Crystal & Symmetry & Method & Directional harmonic mean hole mass ⟨1/m_h*⟩⁻¹ [m_0] & ΔE_mix vs. R-3 La₄Ti₃O₁₂ and R-3 La₄Hf₃O₁₂ [meV per atom] \\
\hline
TiHf₂La₄O₁₂ & R-3 & PBEsol & 1.092 & 11.49 \\